When Bi$_{2}$FeTa$_{6}$ [#189] is calculated with MACE-MPA-0 (machine-learned potential), the cell volume per atom is 19 Å³/atom.
We ran PBEsol on FeLuSr$_{2}$O$_{6}$ [#225] ((001) in-plane biaxial strain of -2%) (remark: not the ground state) and found that its cell volume per atom is 12 Å³/atom.
When V$_{2}$ZrC [#63] ((010) in-plane biaxial strain of -2.4%) is calculated with r2SCAN, the electronic DOS in a window of about ±0.2 eV centered on the Fermi energy is 0.687 states/eV per atom, the energy difference ΔE with respect to the unstrained lattice is 19.99 meV per atom and the avg. in-plane stress (+ = tension) is -10.53 GPa.
When CeK$_{3}$Sb$_{2}$S$_{8}$ [#14] is calculated with HSEsol, the calculated E$_{g}$ is 2.6 eV.
When CSe$_{2}$ [#205] is calculated with WC (remark: doubtful: it includes the strain energy of another functional's geometry), the total-energy difference E − E_Pbcn is 0.450 meV per atom.
We ran PET-OMat-S (machine-learned potential) on Rh$_{3}$IrW$_{4}$ [#42] and found that its arithmetic mean of the Voigt and Reuss shear moduli is 143.7 GPa, its Young's modulus E in the Hill approximation is 369.1 GPa, its Poisson's ratio from the Hill-averaged bulk and shear moduli is 0.284, its longitudinal sound velocity v$_{l}$ (polycrystalline) is 5.277 km s⁻¹, its transverse sound velocity v$_{t}$ of the polycrystalline aggregate is 2.898 km s⁻¹ and its Debye temperature from elastic constants is 390.0 K.
When 21R-SiC (under +6.75% shear between [1$\bar{1}$00] and [0001]) is calculated with GFN1-xTB (tight binding), the orientationally averaged effective hole mass (harmonic average) is 0.886 m_e, the energy difference ΔE with respect to the unstrained lattice is 18.80 meV per atom and the shear component of the stress tensor is 7.887 GPa. When unstrained SiC (4H, P63mc) is measured, the hole mass is 1 m_e (density-of-states).
We ran r2SCAN+rVV10 on GaAu$_{3}$Mn [#11] and found that its electronic DOS in a window of about ±0.2 eV centered on the Fermi energy is 0.283 states/eV per atom, its spin polarization near the Fermi level is -8.24 % and its largest local magnetic moment (spin contribution) is 4.287 Bohr magnetons.